{"formula": "La4Sb2F4BrCl", "sg": "Pmm2, #25", "case": "1/1 superlattice", "xc": "revPBE+D3(BJ)", "remark": "doubtful: it includes the strain energy of another functional's geometry", "E_form [eV atom⁻¹]": -2.68}
{"formula": "CoNiAsP", "sg": "P3m1, #156", "case": "1/1 superlattice", "xc": "PBE", "E_form [eV atom⁻¹]": -0.34}
{"formula": "HfMoN2", "sg": "P-6m2, #187", "xc": "PBEsol", "E_form [eV atom⁻¹]": -1.05}
{"formula": "BaSrTiRuO6", "sg": "P4/mmm, #123", "case": "2/2 superlattice", "xc": "PBE", "E_form [eV atom⁻¹]": -2.45}